Simulation summary

formula  system  method  remark  result
borophosphosilicate glass with three B and two P to 14 Si (modelled as Si28B6P4O75)  one H2O molecule, at one cell's lowest site, centred 1.99 Å from the nearest atom of the undisturbed glass, closest contact H to O 1.54 Å, at rest  r²SCAN+rVV10  the glass is a bond-switching model  7th highest harmonic frequency of the guest (host atoms fixed) 490 cm^-1; 8th highest harmonic frequency of the guest (host atoms fixed) 310 cm^-1; 9th highest harmonic frequency of the guest (host atoms fixed) 300 cm^-1
rutile cell of 24 TiO2 formula units with 2 Ti replaced with Ga and 1 O atom removed  lowest arrangement found, stress-free, space group Amm2, the ideal rutile cell's axes a ≤ b, single domain at 0 K and fixed strain  DFT (PBEsol)  the same calculation in r2SCAN+rVV10 missed its lab check; its symmetry isn't settled; undoped rutile TiO2 comes out much too soft  relative permittivity εr in the c direction from the D–E chord between ±1 MV/cm 316; induced dipole moment per unit volume along c in a 1 MV/cm field 27.93 μC/cm2; energy stored per unit volume in a 1 MV/cm field parallel to c 9.03 J/cm³
an isolated pair of neutral Fe and Tl atoms  lowest electronic state found, spin-unrestricted  scalar-relativistic r²SCAN  -  N↑ − N↓ at 0.8 Å separation 1; N↑ − N↓ at 1 Å separation 5; N↑ − N↓ at 1.1 Å separation 5; N↑ − N↓ at 1.2 Å separation 5
amorphous In-Ga-Zn oxide (In:Ga:Zn = 5:1:3)  In atom (bonded to 5 O; 3.34 Å from the defect) at an O vacancy (charge +2; the missing O was bonded to 3 In and 1 Zn; nearest metals Zn at 2.1 Å, In at 2.5 Å, In at 2.8 Å, In at 2.9 Å and Zn at 3.2 Å)  HSE06 on r²SCAN geometries  such values missed their lab check, which had only other elements; a learned potential made the glass; includes a lasting rearrangement of the glass  indium-115 quadrupolar coupling C_Q 56 MHz